Calculated properties

Ti2Pd9Al (P4/mmm) was studied in r2SCAN meta-GGA, where its magnitude of CQ(Al) equals 0.169 MHz and its highest pure quadrupole resonance frequency of aluminum equals 0.051 MHz.